First-principles data

crystal, theory, remark, thermal conductivity at 300 K from Allen-Feldman theory [W m⁻¹ K⁻¹], Dth at 300 K [mm²/s]
amorphous As₁₇Ge₁₅Sb₅Te₆₃, r2SCAN+rVV10, a learned potential made the glass; this method failed its lab check; its conductivities tend to be low, 0.129, 0.108